DFT results

Ca₂Pt₂Sn [C2/c, no. 15] | r²SCAN | elastic modulus c11: 144 GPa | elastic modulus c12: 57.3 GPa | elastic modulus c13: 64.2 GPa | elastic modulus c22: 110 GPa | elastic modulus c23: 57.3 GPa | elastic modulus c33: 123 GPa
YMgRh₂ [P4/mmm, no. 123] | r²SCAN | formation enthalpy: -0.7 eV atom⁻¹